Computed values

With RPBE, we obtain for H in the symmetric tilt Σ3(112)/[1-10] GB of fcc Al (solute concentration at the boundary of 1 atom/0.78 nm²) (remark: the same calculation in r2SCAN missed its lab check) a solute trapping energy at the most stable trap site relative to an interstitial site in bulk Al, negative if trapped of -0.26 eV.
With rev-vdW-DF2, we obtain for one P atom filling a single Si vacancy 4.9 Å beneath the Ni/Si-terminated (111) facet of NiSi (lattice parameters b < a < c) (remark: this method missed its lab check on pure metals) a substitution energy E_sub with PH3 gas minus 3/2 H2 as the P reservoir and solid Si as the Si reservoir of -0.16 eV.